Formula & Space group & Theory & Result \\
\hline
CoNi$_{7}$ & R$\bar{3}$m, rhombohedral & EAM (force field) & elastic constant C11 193.2 GPa; elastic constant C12 82.02 GPa; elastic constant C13 38.93 GPa; elastic constant C33 236.6 GPa; elastic constant C44 12.21 GPa \\
BrHILa & P3m1, trigonal & HSE06+D3(BJ) & computed smallest direct gap 4.346 eV \\